Simulation summary

Calculations on B19 MoIr(101) surface [Pmma, no. 51] with LDA yield a surface energy of 3.59 J/m2.
With r²SCAN, we obtain for Cd1 Li2 P2 Zn1(0001) surface [R3m, no. 160] (remark: may be polar) a surface energy of 0.68 J/m2.
With G₀W₀@r2SCAN, we obtain for Ge1 O4 Si1 [P3₁21, no. 152] (start: r²SCAN) a least direct gap by G0W0 from r2SCAN of 8.31 eV and an excess of the least direct gap over the band gap by G0W0 from r2SCAN of 0.10 eV.
Calculations on TiS5 [Cmcm] with r2SCAN+rVV10 yield a density of 2.84 g/cm³, an energy above competing phases of 103 meV/atom, a cohesive energy of 4.05 eV/atom and a states at Fermi level of 0.00 per eV per atom.
Calculations on Sb1 Sc1 Zr2 [Cmcm, no. 63] with r²SCAN yield a theoretical band gap of 0.00 eV.
With r²SCAN, we obtain for Mo1 O6 Sr2 Zn1 [I4/m, no. 87] a density of 5.79 g/cm³, an energy above competing phases of 2 meV/atom and a cohesive energy of 5.35 eV/atom.
With the study of adsorption in HSE06 (starting from r2SCAN's structures), we obtain for the (001) surface of scheelite-type LuVO4 [I41/a] an adsorption energy of H by HSE06 of -0.41 eV.
Calculations on N3 Sc2 Zr4 [P4₂/mnm, no. 136] with r²SCAN yield a shear modulus of 96 GPa and a Young's modulus of 240 GPa.
With r2SCAN+rVV10, we obtain for Ag3 Se3 Sm1 [R3̄, no. 148] a volume of 23.6 Å³/atom.
Calculations on AgIn2SbTe2 [I-4m2] with HSE yield a theoretical least direct gap of 0.45 eV and a theoretical band gap with spin-orbit coupling of 0.22 eV.
With r²SCAN, we obtain for Ce1 Co1 Ga1(100) surface [C2/m, no. 12] (non-spin-polarized) a work function of 3.29 eV.
Calculations on Bi2 S2 Se1 [Pnma, no. 62] with HSE yield a theoretical band gap of 1.79 eV.
Calculations on a neutral vacancy on the O sublattice in Ga1 O5 Sc1 Sr2 [Ima2, no. 46] with r²SCAN yield a change of the net moment by a vacancy of 0.00 μB.
With r2SCAN+rVV10, we obtain for Ba1 S4 Y2 [Pnma, no. 62] a density of 4.13 g/cm³, an energy above competing phases of -78 meV/atom and a cohesive energy of 5.83 eV/atom. In experiments on it, the density is 4.03 g/cm³ (CaFe2O4 type, X-ray density).
With r2SCAN+rVV10, we obtain for the (01-12) surface of AgSn2Te3 [P-3m1] a surface energy of 0.39 J/m2.
Calculations on Hf3TiIn2C2 [P3m1] with r²SCAN yield an energy of formation of -0.80 eV/atom.
With r²SCAN, we obtain for Co1 Ga7 O28 Si8(001) surface [P1, no. 1] (remark: may be polar) a surface energy of 1.50 J/m2.
Calculations on LaY2Te4 [Cmcm] with r2SCAN+rVV10 yield a shear modulus of 23 GPa and a Young's modulus of 59 GPa.
With r2SCAN+U, we obtain for La4 Mg1 Mo2 O12 [P1̄, no. 2] a shear modulus of 53 GPa and a Young's modulus of 137 GPa.
With r2SCAN+rVV10, we obtain for Au2 Ba3 [R3̄, no. 148] (remark: the magnetic order is undecided) a largest atomic moment of 0.03 μB, a magnetisation of 0.01 T and a size of the spin polarisation at Fermi level of 11 %.
Calculations on GdCu5 [P6/mmm] with r²SCAN yield a bulk modulus of 121 GPa.
Calculations on a neutral vacancy on the C sublattice in C3 Ti2 V2 [R3̄m, no. 166] with r²SCAN yield a change of the net moment by a vacancy of 0.00 μB.
With r2SCAN+rVV10, we obtain for the (110) surface of LiAgIn2Te4 [I-4] a surface energy of 0.41 J/m2.
Calculations on AgPdO2 [Pmmm] with r²SCAN yield a density of 7.50 g/cm³, an energy above competing phases of 37 meV/atom, a cohesive energy of 3.55 eV/atom and a states at Fermi level of 0.38 per eV per atom.
With r²SCAN, we obtain for Co2 Hf3 Si3 [Cmcm, no. 63] (remark: the magnetic order is undecided) a largest atomic moment of 0.67 μB, a magnetisation of 0.13 T, a size of the spin polarisation at Fermi level of 24 % and a lead of parallel spins over the best other order of 1 meV per magnetic atom.
Calculations on Mg4Te3Se [Pmn21] with r2SCAN+rVV10 yield a binding energy of a hydrogen-like donor of 58.7 meV, an orbital radius of a hydrogen-like donor of 17.1 Å and a static permittivity that screens a point charge of 7.2.
With r2SCAN+rVV10, we obtain for perovskite lutetium nickelate [Pnma, no. 62] an energy of formation of -2.57 eV/atom.
With r2SCAN+rVV10, we obtain for SrY2Te4 [P2/m] a bulk modulus of 35 GPa.
Calculations on Be1 Ga2 S4 [I4̄, no. 82] with r²SCAN yield a bulk modulus of 60 GPa.
With r2SCAN+rVV10, we obtain for the (110) facet of jadeite (NaAlSi₂O₆) [C2/c, no. 15] a semilocal electron affinity of 1.57 eV and a semilocal ionisation energy of 7.95 eV.
With r²SCAN, we obtain for Li5 O5 Ta1 [C2/m, no. 12] a depth of the self-trapped hole's level of 2.28 eV and a hole self-trapping energy of 0.809 eV.
Calculations on Ge1 Ni2 Si1(111) surface [P2₁/m, no. 11] (non-spin-polarized) with r2SCAN+rVV10 yield a work function of 4.73 eV.